## TbPtSn (Pnma)
DFT-r2SCAN results
mean net atomic charge of Tb from Bader analysis: 1.64 e
mean net atomic charge of Pt from Bader analysis: -1.72 e
mean net atomic charge of Sn from Bader analysis: 0.07 e

## Ba2Pd6AuB (R-3m)
DFT-r2SCAN results
absorption cross section per unit volume of a small sphere in water from 400 to 700 nm: 20 μm²/μm³
absorption cross section per unit volume of a small sphere in water from 700 to 1350 nm: 5.3 μm²/μm³

## InLuPd (P-62m)
DFT-r2SCAN results
Lu 5d partial density of states at the Fermi level per eV per Lu atom: 0.97
Lu 4f partial density of states at the Fermi level per eV per Lu atom: 0.003
Pd 4d partial density of states at the Fermi level per eV per Pd atom: 0.17
In 5s partial density of states at the Fermi level per eV per In atom: 0.035
In 5p partial density of states at the Fermi level per eV per In atom: 0.70

## Al8Ca3Mg (R3m)
DFT-r2SCAN results
N(EF): 0.43 per eV per atom